First-principles data

DD-PBE0 on HSE06 geometries predicts that H at an interstitial site paired with a vacancy on the Al sublattice in θ-Al₂O₃ (C2/m, monoclinic) (charge -1, spin 1/2, on the Al site with 4 O at a mean 1.77 Å, about Cs symmetry, nucleus: Al with 6 O at 1.87 to 1.97 Å, part of the defect, 3.56 Å from the atom with the most spin) has a quadrupole coupling eQVzz/h of ²⁷Al of 6.30 MHz and a net spin on the atom (in its Voronoi cell) of 0.000 electrons.

r2SCAN on HSE06 geometries predicts that an Os substitutional on Al in AlN (charge +3, spin 1, about C3v symmetry, nucleus: Al with 4 N at 1.84 to 2.03 Å, 3.1 Å from the atom with the most spin, mean of 3 alike) has a quadrupole coupling eQVzz/h of ²⁷Al of 14.6 MHz and a net spin on the atom (in its Voronoi cell) of 0.013 electrons.